DFT results

With HSE06@PBE, we obtain for an isolated sheet of Ge2InS5Sb (biaxially strained in plane by +2.4%) a calculated bandgap energy of 1.18 eV. Calculations on HfO2S2Ti [Cmmm] (at p = 12 GPa) with GGA-PBEsol yield a longest center-to-vertex distance in the O coordination polyhedron of 2.059 Å and a volumetric change of -6.689 %. With rSCAN, we obtain for an isolated sheet of Se4SnTi a work function φ of 6.00 eV. With r²SCAN, we obtain for V2CSi [Pmmn] (at 3 GPa) a cell volume per atom of 11.6 Å³ per atom. Calculations on BiCa2O6Ta [I4/m] with GGA-PBEsol yield a heat of formation of -2.54 eV/atom. With r²SCAN, we obtain for Bi6Nb5Ta [Cm] a cell volume per atom of 23.0 Å³ per atom. Calculations on ThCu2 [P6/mmm] with GGA-PBEsol yield a unit-cell edge length a of 4.347 Å, a length of lattice vector c of 3.407 Å, a volumetric mass density of 10.70 g cm⁻³ and a nearest-neighbor distance averaged over all atoms of 2.684 Å. In experiments on it, a = 4.35, c = 3.47 Å (AlB2 type (C32), X-ray powder diffraction). Calculations on CoPd [R-3m] (+0.75% strain applied along the [0001] axis) with MEAM (force field) yield an E_strain of 0.736 meV/atom and a tension-positive uniaxial stress of 2.401 GPa. With PET-OMat-S (machine-learned potential), we obtain for Al4AuPt [Cccm] a heat of formation of -0.47 eV/atom. With r²SCAN, we obtain for tetragonal perovskite SRO [I4/mcm] ((110) biaxial strain, ε_∥ = +1.5%, ε_⊥ = 0) a magnetic moment per atom of 0.41 μ_B/atom. Measurements on unstrained SrRuO3 (orthorhombic perovskite, Pnma) find a saturation moment per atom of 0.28 μB. Calculations on ordered Al0.5In0.5Sb [P-4m2] with PET-OMAD-S (machine-learned potential) yield a lowest Γ-point phonon frequency excluding acoustic modes (imaginary reported as negative) of 51.65 1/cm. Calculations on an isolated sheet of BiSb3Te6 with HSEsol yield a calculated bandgap energy of 1.04 eV.